Formula & System & Theory & Remark & Result \\
\hline
Mg substituting for one Ir atom in the first layer of the Ir(100) surface & - & BEEF-vdW on rescaled rev-vdW-DF2 geometries & the same calculation in rev-vdW-DF2 missed its lab check on pure metals; the real surface reconstructs, unlike this one & Mg_Ir defect formation energy with chemical potentials from solid Mg and solid Ir -1.52 eV; segregation energy E_seg with respect to the same type of site at a depth of 3.8 Å (negative if this site is favoured) -0.97 eV \\
gas-phase reaction Ga(tBu)3 + HF → Ga(tBu)2F + isobutane & - & r²SCAN-D4//PBE0-D3(BJ) & - & ΔrH(298 K) -158.7 kJ/mol \\
an antiparallel bilayer of CdI2-type CaCl2 on InSe in AbbA AcB stacking & sites lettered from the bottom, anions in capitals, strained to a common lattice & rev-vdW-DF2 & not checked against measurements; sensitive to the choice of valence shells & ΔE_stack w.r.t. AbbA BaC 68.61 meV per unit cell; interlayer separation measured between the facing planes of atoms 3.772 angstrom \\
a-InGaZnO4 cooled at a rate of 3 × 10¹² K/s & Ga atom (bonded to 4 O at 1.81 to 1.92 Å) (the higher in coupling of 2 such), defect-free, quenched sample 2 & r2SCAN & such values missed their lab check; a learned potential made the glass & quadrupole interaction constant C_Q of the ⁷¹Ga nucleus 27.4 MHz; η (EFG) 0.24 \\
the gas-phase dissociative electron attachment e⁻ + GeF(OH)2 → Ge(OH)2⁻ + F & - & ωB97M-V//ωB97X-D3(BJ) & not checked against measurements & reaction threshold energy from thermochemistry at 0 K 3.00 eV \\
a single Mo adatom on Ru(0001) with Zn in a quarter of its top layer & - & r²SCAN+rVV10 & this method missed its lab check on metal adatoms; the slab's magnetism may be an artefact; the added element's arrangement is assumed & atomic adsorption energy with respect to the isolated atom (negative means binding) -5.066 eV \\
surface reaction CH3CHO* + O* ⟶ CH2CHO* + OH* on the Mo(110) slab & - & rev-vdW-DF2 & not checked against measurements & energy of reaction with all species adsorbed separately 0.60 eV \\
gas-phase reaction NbO(NH2)3 → NbO(NH2)2 + NH2 & - & PBE0-D3(BJ) & - & Nb-L bond length in the reactant (L = leaving ligand, bound through N) 1.987 angstrom; summed Wiberg-Mayer bond order to the departing ligand 0.98; relaxed force constant of the cleaved bond, before cleavage 335 N/m; q_Bader(LG), reactant (LG = leaving group) -0.54 e; D_e (frozen fragment geometries) 427 kJ/mol \\
Ga dangling bond (backed by three As) with added Cl near the interface of Al2O3 on In0.5Ga0.5As(110) & 0.8 Å into the In0.5Ga0.5As from interface 2, the lower (110) face of In0.5Ga0.5As against Al2O3 & HSE06 & one site in one model; the site was built around H, so may be tight; a lower structure may be missing; the passivant also bonds to other atoms; includes a wider rearrangement of the stack; not checked against measurements & passivation reaction energy relative to Cl2 molecules, with the Fermi level at In0.5Ga0.5As midgap (negative if exothermic) -2.44 eV; passivation reaction energy (negative if exothermic) from HCl, releasing 1/2 H2 (Fermi level at mid-gap of In0.5Ga0.5As) -1.46 eV \\
the gas-phase reaction SnH3(OtBu) → SnH2(OtBu) + H & - & a collision-limit estimate on r²SCAN-D4//PBE0-D3(BJ) & not checked against measurements & log10 of an upper bound on the high-pressure rate constant in s⁻¹ at 200 °C -15.6; log10 of an upper bound on the high-pressure rate constant in s⁻¹ at 300 °C -10.0; log10 of an upper bound on the high-pressure rate constant in s⁻¹ at 400 °C -6.0 \\
a regular Si-O bond near the interface of amorphous SiO2 on amorphous InGaZnO4 (model 2) & 0.8 Å into the amorphous SiO2 from interface 2, total charge 0, reaction: Si-O + H2O → Si-OH + H-O & RPBE & one path at one site in one model; an end point may not be fully relaxed; more than one step, with one saddle converged; no saddle lies above both ends; not checked against measurements & E_TS − E(site⁰) − E(H2O, gas) 1.45 eV \\
Cu(111) with one atom added on the surface & reaction Cu* + HCOOH(g) → Cu(HCOO)(g) + 0.5 H2(g) at the added Cu atom (originally bonded to 3 Cu), 1.37 nm² cell & r²SCAN+rVV10 & not checked against measurements & energy of the overall reaction per atom removed 2.19 eV \\
clean Si0.5Ge0.5(100) with the p(2×2) buckled-dimer reconstruction & one impact of a neutral 25 eV Ar atom, incident along the normal, on a line that passes 0.68 Å from Ge 4.4 Å below the top and 1.25 Å from Si 5.8 Å below the top, slab at 0 K, depths below the host's highest atom, negative above it & r²SCAN molecular dynamics & one trajectory, not a mean & E_kin,proj(t = 38.1 fs) 18.65 eV; E_kin,proj(t = 45.3 fs) 13.59 eV; E_kin,proj(t = 54.7 fs) 2.17 eV; E_kin,proj(t = 94 fs) 0.79 eV; E_kin,proj(t = 215.2 fs) 0.03 eV; E_kin,proj(t = 359.2 fs) 1.51 eV \\
amorphous Al2O3 with 7.2 OH per nm² & reaction O-H* + MoOF4 → O-MoOF3* + HF at a full inhibitor layer of (dimethylamino)trimethylsilane (bound by SiMe3(NMe2) + H* → SiC3H9* + C2H7N; 2.7 per nm²), less one molecule per cell,, 1.11 nm² cell, gas at 10 Pa & transition-state theory on HSE06-D3(BJ)//r²SCAN+rVV10 & not checked against measurements; one patch of a glass that a learned potential made; the slab has a lower form; with estimated vibrations & log10 of the site-normalized net reaction rate in s⁻¹ at 250 °C, with competing channels neglected 4.2; log10 of the site-normalized net reaction rate in s⁻¹ at 400 °C, with competing channels neglected 4.1; log10 of the site-normalized net reaction rate in s⁻¹ at 550 °C, with competing channels neglected 3.7 \\
an isolated pair of neutral Cu and La atoms & lowest electronic state found, spin-unrestricted & scalar-relativistic r²SCAN & - & S² expectation value at an internuclear distance of 0.7 Å 2.01; S² expectation value at an internuclear distance of 0.8 Å 2.08; S² expectation value at an internuclear distance of 0.9 Å 2.04; S² expectation value at an internuclear distance of 1 Å 2.03; S² expectation value at an internuclear distance of 1.1 Å 2.03; S² expectation value at an internuclear distance of 1.2 Å 2.03 \\
OH/NH-terminated β-Si3N4(0001) (6.0 OH/nm², 6.0 NH/nm²) & etch step (*N)2(*NH)SiF + HF(g) + NH3(g) → (*N)(*NH)SiF2 + *NH + NH3(g) (HF breaking the Si-N back bond (to *N), with NH3 as the proton's relay), 1.50 nm² cell & transition-state theory on RPBE//r²SCAN+rVV10 & r2SCAN+rVV10 missed its lab check on barriers; the products lie above the transition state; the surface is metastable, as it has a lower form & common logarithm of the rate coefficient in s⁻¹ for crossing the barrier from the adsorbed state at 25 °C -9.7; common logarithm of the rate coefficient in s⁻¹ for crossing the barrier from the adsorbed state at 250 °C -0.2; common logarithm of the rate coefficient in s⁻¹ for crossing the barrier from the adsorbed state at 600 °C 4.9 \\
gaseous MoOCl(NH2)⁺ & doublet, cation of: amidochlorooxomolybdenum & ωB97X-D3(BJ) & - & distance between Mo and O 1.624 angstrom; distance between Mo and Cl 2.190 angstrom; distance between Mo and N 1.868 angstrom; θ(Cl–Mo–N) 121 deg; θ(Cl–Mo–O) 118 deg; θ(N–Mo–O) 111 deg \\
an extra Al atom in amorphous Zr2Al2O7 & charge +3, Fermi level at mid-gap, mean over cells' lowest sites & r2SCAN & not checked against measurements; a learned potential made the glass & dissolution energy relative to bulk Al -3.40 eV; solution energy with a gas-phase Al atom as reference -6.98 eV \\
gas-phase reaction MgCp(NMe2) → MgCp + NMe2 & - & PBE0-D3(BJ) & - & Mg-L bond length in the reactant (L = leaving ligand, bound through N) 1.897 angstrom; summed Wiberg-Mayer bond order to the departing ligand 0.41; relaxed force constant of the cleaved bond, before cleavage 261 N/m; q_Bader(LG), reactant (LG = leaving group) -0.85 e; D_e (frozen fragment geometries) 272 kJ/mol \\
gas-phase reaction Mo(PF3)6 → Mo(PF3)5 + PF3 & - & RPBE//PBE0-D3(BJ) & the same calculation in ωB97M-V missed its lab check & heat of reaction, ΔH, at 298 K 108.9 kJ/mol \\
bare W(110) & reaction HfCl4 → HfCl3* + Cl* at a full inhibitor layer of ethanol (bound by EtOH → C2H5O* + ½ H2; 6.7 per nm²), less one molecule per cell,, 1.48 nm² cell & rev-vdW-DF2//r²SCAN+rVV10 & not checked against measurements; the inhibitors move aside, over an unknown barrier; the reference layer relaxed to a lower form & energy of the adsorbed products relative to the separated reactants -1.22 eV \\
isolated neutral Nb–Hf atom pair & lowest electronic state found, relative to the separate atoms & scalar-relativistic LDA & not checked against measurements; lacks spin-orbit coupling, which matters here & interaction energy at a separation of 1.8 Å -2.169 eV; interaction energy at a separation of 2 Å -4.507 eV; interaction energy at a separation of 2.2 Å -4.851 eV \\
Pbcn ZrO2 (011) slab in vacuum (8 cation layers) & indexed on a 5.0 × 5.6 × 5.2 Å cell, bare & r²SCAN+rVV10 & this method missed its lab check; the Pbcn crystal isn't quite a minimum; the film left that phase as it relaxed, and what it became depends on the search & (d_1,2 − d_bulk)/d_bulk for cation planes numbered from the surface (mean over both sides of the slab) -22.6 %; (d_2,3 − d_bulk)/d_bulk for cation planes numbered from the surface (mean over both sides of the slab) 2.5 %; (d_3,4 − d_bulk)/d_bulk for cation planes numbered from the surface (mean over both sides of the slab) -4.6 %; (d_4,5 − d_bulk)/d_bulk for cation planes numbered from the surface (mean over both sides of the slab) -9.2 % \\
splitting of surface-bound Ta(NH3)Cl into surface-bound TaCl and NH3 on the nitrogen-terminated (10-11) face of the epsilon phase of TaN & - & optB88-vdW//rev-vdW-DF2 & this method puts whole depositions too far uphill & energy of reaction with all species adsorbed separately -0.41 eV \\